Simulation summary

Task: estimate the r2SCAN+rVV10 on rev-vdW-DF2 geometries result for an ordered monolayer of the thiol C4H10S (R-SH → RS* + ½ H2, R = butyl) on bare Cu(110) surface (4.46 molecules per nm², 2 per cell) (remark: not checked against measurements).
Answer: work function of the uncoated surface 4.55 eV

Task: estimate the optB88-vdW on rev-vdW-DF2 geometries result for an ordered monolayer of the amine C4H11N (R-NH2 → RNH2*, R = butyl) on bare Al(111) surface (3.63 molecules per nm², 1 per cell) (remark: not checked against measurements; noisy by about 0.05 eV).
Answer: work function of the uncoated surface 4.22 eV

Task: estimate the BEEF-vdW on rev-vdW-DF2 geometries result for an ordered monolayer of the carboxylic acid C13H10O2 (R-COOH → RCOO* + ½ H2, R = biphenyl-4-yl) on bare Ir(111) surface (4.49 molecules per nm², 2 per cell) (remark: not checked against measurements).
Answer: work function of the uncoated surface 5.72 eV

Q: What does optB88-vdW on rev-vdW-DF2 geometries give for an ordered monolayer of the alkyne C10H18 (R-C≡CH → RCC* + ½ H2, R = octyl) on unmodified RuAl (110) surface (3.19 molecules per nm², 2 per cell) (remark: not checked against measurements; r2SCAN+rVV10's magnetism here may be an artefact; noisy by about 0.05 eV)?
A: The work function of the uncoated surface is 4.92 eV.

Q: What does r2SCAN+rVV10 on rev-vdW-DF2 geometries give for an ordered monolayer of the phosphonic acid C8H19O3P (R-PO(OH)2 → RPO3H* + ½ H2, R = octyl) on bare Pt(111) surface (4.28 molecules per nm², 2 per cell) (remark: not checked against measurements)?
A: The work function of the uncoated surface is 5.84 eV.